Calculations on rhombohedral Pu2RhCu3 (space group No. 166) with r²SCAN yield a plasma frequency ω_p of 2.30 eV, an rms band velocity at the Fermi level of 2.07 ×10⁵ m/s, a λ × ρ_0 of 21.5 ×10⁻¹⁶ Ω m², a minimum plasma frequency of 2.03 eV, a largest principal value of ω_p of 2.43 eV and a resistivity–mean free path product along the best axis of 19.8 ×10⁻¹⁶ Ω m².